Calculations on an isolated Zr⁰–Cs⁰ atom pair (energies in the center-of-mass system, collision at zero impact parameter, lowest state found) with scalar-relativistic PBE0 (remark: not checked against measurements) yield a distance of closest approach at 1000 eV of 0.709 Å and a distance of closest approach at 3000 eV of 0.506 Å.
With scalar-relativistic PBE0, we obtain for an isolated pair of neutral Sr and Zr atoms (lowest electronic state found, head-on collision, by centre-of-mass energy) (remark: not checked against measurements) a distance of closest approach at 1000 eV of 0.643 Å and a distance of closest approach at 3000 eV of 0.4617 Å.
Calculations on an isolated Ni⁰–Au⁰ atom pair (energies in the center-of-mass system, collision at zero impact parameter, lowest state found) with scalar-relativistic Hartree-Fock (remark: not checked against measurements) yield a distance of closest approach at 1000 eV of 0.658 Å and a distance of closest approach at 3000 eV of 0.483 Å.
Calculations on an isolated Mo⁰–Lu⁰ atom pair (energies in the center-of-mass system, collision at zero impact parameter, lowest state found) with scalar-relativistic MP2 (remark: not checked against measurements; less sure, as one determinant describes the pair poorly; far from CCSD(T), as second order isn't enough) yield a distance of closest approach at 3 eV of 1.715 Å.
With scalar-relativistic CCSD(T), we obtain for an isolated pair of neutral He and N atoms (lowest electronic state found, head-on collision, by centre-of-mass energy) (remark: not checked against measurements) a distance of closest approach at 1 eV of 1.652 Å, a distance of closest approach at 3 eV of 1.347 Å, a distance of closest approach at 10 eV of 0.747 Å, a distance of closest approach at 30 eV of 0.549 Å, a distance of closest approach at 100 eV of 0.3753 Å and a distance of closest approach at 300 eV of 0.2351 Å.
With scalar-relativistic MP2, we obtain for an isolated pair of neutral Ca atoms (lowest electronic state found, head-on collision, by centre-of-mass energy) (remark: not checked against measurements; less sure, as one determinant describes the pair poorly) a distance of closest approach at 10 eV of 1.726 Å.
Calculations on an isolated Se⁰–Ag⁰ atom pair (energies in the center-of-mass system, collision at zero impact parameter, lowest state found) with scalar-relativistic MP2 (remark: not checked against measurements) yield a distance of closest approach at 1 eV of 1.843 Å, a distance of closest approach at 3 eV of 1.751 Å, a distance of closest approach at 10 eV of 1.580 Å, a distance of closest approach at 30 eV of 1.370 Å, a distance of closest approach at 100 eV of 1.118 Å and a distance of closest approach at 300 eV of 0.893 Å.
With scalar-relativistic LDA, we obtain for an isolated Cl⁰–Tc⁰ atom pair (energies in the center-of-mass system, collision at zero impact parameter, lowest state found) (remark: not checked against measurements) a distance of closest approach at 1000 eV of 0.549 Å and a distance of closest approach at 3000 eV of 0.3761 Å.